Calculated properties

crystal	symmetry	functional	remark	formation energy [eV per atom]
Sr3Au2Sn	P4/mmm	HSE06	doubtful: it includes the strain energy of another functional's geometry	-0.64
Ti2MoNi	P4/mmm	r2SCAN	-	-0.26
TaMo	C2/m	LDA	doubtful: it includes the strain energy of another functional's geometry	-0.14
Ga4PBiSb2	P-42m	PET-OMat-S (machine-learned potential)	-	-0.11
Li4Sr2AsPH2	Amm2	PBEsol	-	-0.78
MgScCu4	F-43m	AM05	-	-0.23
V4Se3S	Pm	PBEsol	-	-0.73
Cu2ZnGeTe2Se2	Fmm2	r2SCAN	-	-0.31